Calculated properties

Within ωB97M-V//ωB97X-D3(BJ), the product complex of the gas-phase silylation WOF4 + SiHCl3 → WO(SiCl3)F3 + HF (singlet) (remark: not checked against measurements) is found to have an enthalpy minus the summed enthalpies of the isolated reactants, all at 298 K of 88.5 kJ/mol.

Within HSE06 on r²SCAN geometries, an O atom (bonded to 3 Ga; 2.53 Å from the defect) at an O vacancy holding one H (charge -1; as H on metal; the missing O was bonded to 3 Ga; nearest metals Ga at 1.6 Å, Ga at 1.9 Å, Ga at 2.1 Å, Ga at 3.2 Å and Ga at 3.4 Å) in amorphous Ga2O3 (remark: such values missed their lab check; a learned potential made the glass; metals trap two of the electrons) is found to have a ¹⁷O quadrupole coupling C_Q (eQV_zz/h) of 6.79 MHz.

Within PBEsol on HSE06 geometries, a Pd atom occupying a Mg lattice site (PdMg) in MgO (Fm-3m) (charge 0, spin 1, about Oh symmetry, nucleus: Pd with 6 O at 2.20 Å, part of the defect and with the most spin) (remark: transition-metal guests' couplings missed their lab check; the orbital term is left out, and may be large) is found to have a dipolar ¹⁰⁵Pd hyperfine coupling constant T (A∥ = A_iso + 2T) of 0.00 MHz.

a Ge dangling bond (backed by three Ge) near the interface of HfO2 on Ge(001) (0.6 Å into the Ge from interface 1, the upper (001) face of Ge against HfO2, total charge 0, reaction: Ge-H → bare Ge + H in a nearby bond) was studied in HISS (remark: one path at one site in one model; a route with other bond changes is lower; the bonds that change differ from those named; not checked against measurements), where its ΔE‡ (forward) equals 2.28 eV and its reverse energy barrier equals 0.87 eV.

Within DFT-r2SCAN, a Ga atom (bonded to 4 O; to 5 O without the defect; 3.69 Å from the defect) at an O vacancy with one H 3.9 Å away (charge +1; as H on metal; the missing O was bonded to 3 Ga; the metals nearest to the vacant site are Ga at 1.8 Å, Ga at 2.1 Å, Ga at 2.4 Å, Ga at 2.9 Å and Ga at 3.2 Å) in amorphous Ga-Zn oxide (Ga:Zn = 5:1) (remark: such values missed their lab check; a learned potential made the glass) is found to have a C_Q(⁷¹Ga) of -20.6 MHz and a ηQ of 0.84.

TaH3Cp2 adsorbed on N-terminated ε-TaN(10-11) was studied in optB88-vdW//rev-vdW-DF2 (remark: the same calculation in rev-vdW-DF2 missed its lab check on binding energies; an adsorbate's ring lies on the surface, and has nearly left its metal), where its ΔG_ads (harmonic approximation, 200 °C, 10 Pa) equals -2.22 eV, its ΔG_ads (harmonic approximation, 300 °C, 10 Pa) equals -1.93 eV and its ΔG_ads (harmonic approximation, 400 °C, 10 Pa) equals -1.64 eV.

An O atom (bonded to 3 In; 3.27 Å from the defect) at interstitial H (charge +1; as a hydroxyl; nearest metals In at 2.4 Å, In at 2.6 Å, Zn at 2.8 Å, In at 2.8 Å and In at 2.8 Å) in In-Zn-O in the amorphous phase (In:Zn at. ratio 5:1) was studied in DFT-r2SCAN (remark: not checked against measurements; a learned potential made the glass; without the cell's charged background, about 0.2 eV higher per unit of positive charge; with the core hole its sign may differ), where its O 1s BE shift (initial state only) vs. mean O BE of the defect-free film equals -0.30 eV and its initial-state ΔBE(O 1s) vs. the same atom without the defect equals 0.14 eV.

Within binary-encounter-Bethe (BEB) theory on G0W0 levels//ωB97X-D3(BJ), gaseous Al(O)Me (name: methyloxoaluminium) (remark: not checked against measurements) is found to have an electron ionization (EI) cross-section peak energy of 72 eV.

The W–La complex (WHf–LaZr) in ordered Hf0.5Zr0.5O2 (Pc) (polar orthorhombic phase, Hf and Zr in alternate (001) planes, charge -2, spin 3/2, about C1 symmetry, nucleus: O with 2 Zr at 2.01 to 2.14 Å and 1 W at 2.06 Å, 2.06 Å from the atom with the most spin) was studied in r²SCAN on HSE06 geometries (remark: in a test radical the isotropic part was over 25% off the all-electron value), where its ¹⁷O A_iso equals -7.37 MHz and its anisotropic ¹⁷O hyperfine coupling constant b (A∥ = a + 2b) equals 1.99 MHz.

Within RPBE//rev-vdW-DF2, the reaction Al(CH3)3* → Al(CH3)2* + CH3* on Al-terminated RuAl(100) precovered with 2.5 acac per nm² (1.61 nm² cell, acac: acetylacetonate) (remark: this method puts whole depositions too far uphill) is found to have a reaction energy at infinite separation of the adsorbed species of 0.31 eV.

Within HSE06 on r²SCAN+rVV10 geometries, w-AlN with 6.25% Si and 2.08% compensating vacancies on the cation sublattice ((0001) film under -1% biaxial strain, one quasirandom Al44Si3N48 supercell, lowest of the unconstrained polarization-reversal paths found, 48 f.u. reversed) (remark: not checked against measurements) is found to have a ferroelectric switching barrier of 70.3 meV per formula unit.

One triplet O2 molecule in amorphous ZrSiO4 (at one cell's lowest site, centred 2.43 Å from the nearest atom of the undisturbed glass, closest contact O to O 2.44 Å) was studied in rev-vdW-DF2 on r²SCAN+rVV10 geometries (remark: not checked against measurements; a learned potential made the glass; the search can miss sites where the gas takes an electron or reacts), where its solution energy (relative to the free gas, negative if bound) equals 0.31 eV.

Within DFT-r2SCAN, an O atom (bonded to 2 In, 1 Ga and 1 Zn; 2.62 Å from the defect) at interstitial H (charge -1; as H on metal; nearest metals Ga at 1.8 Å, In at 1.9 Å, Zn at 3.0 Å, In at 3.4 Å and In at 3.4 Å) in a-In–Ga–Zn–O with cation ratio In:Ga:Zn = 3:1:1 (remark: not checked against measurements; a learned potential made the glass; usually not the lowest form at this charge; without the cell's charged background, about 0.2 eV higher per unit of positive charge; with the core hole its sign may differ) is found to have an O 1s BE shift (initial state only) vs. mean O BE of the defect-free film of 0.42 eV and an initial-state ΔBE(O 1s) vs. the same atom without the defect of 0.09 eV.

Within HSE06 ΔSCF on r²SCAN+rVV10 geometries, an F atom (bonded to Ga of the surface) of reacted F2 (split into F (on As) and F (on Ga)) on clean GaAs(110) surface (areal coverage of 0.74 per square nanometer) (remark: not checked against measurements; other products may be lower) is found to have a F 1s core-level shift with respect to F bound to another F in gaseous F2 of -8.69 eV.

An O atom (bonded to 4 In; 3.66 Å from the defect) at two interstitial H from a split H2 (charge 0; as one H on metal and a hydroxyl; the metals nearest to either H are In at 1.7 Å, In at 2.7 Å, In at 2.8 Å, In at 2.9 Å and In at 3.2 Å) in amorphous In2O3 was studied in DFT-r2SCAN (remark: not checked against measurements; a learned potential made the glass; includes a lasting rearrangement of the glass; with the core hole its sign may differ), where its O 1s BE shift (initial state only) vs. mean O BE of the defect-free film equals 0.42 eV and its initial-state ΔBE(O 1s) vs. the same atom without the defect equals 0.06 eV.

Within DFT-r2SCAN, a Ga atom (bonded to 6 O; to 5 O without the defect; 2.50 Å from the defect) at interstitial H (charge -1; as a hydroxyl; nearest metals In at 2.4 Å, Ga at 2.5 Å, Ga at 2.7 Å, In at 2.8 Å and In at 2.8 Å) in a-In–Ga–Zn–O with cation ratio In:Ga:Zn = 1:4:1 (remark: not checked against measurements; a learned potential made the glass; metals trap two of the electrons, and in HSE06 such forms are almost never as stable as charge +1; includes a lasting rearrangement of the glass; without the cell's charged background, about 0.2 eV higher per unit of positive charge; with the core hole its sign may differ) is found to have a Ga 1s BE shift (initial state only) vs. mean Ga BE of the defect-free film of 0.51 eV and an initial-state ΔBE(Ga 1s) vs. the same atom without the defect of -0.10 eV.